First-principles data

Q: What does HSE06 hybrid DFT give for wurtzite LiF?
A: The calculated energy gap is 10.03 eV.
In the lab, LiF (Fm-3m) shows a band gap of 14.0 eV.

Q: What does HSE06 hybrid DFT give for LiRaIr (space group P63/mmc)?
A: The calculated energy gap is 0.00 eV.

Task: estimate the HSE06 hybrid DFT result for Fe3P4Se2 (space group P21/c).
Answer: calculated energy gap 1.85 eV

Q: What does HSE06 hybrid DFT give for LaZrSbO6 (space group P6322, No. 182)?
A: The calculated energy gap is 5.31 eV.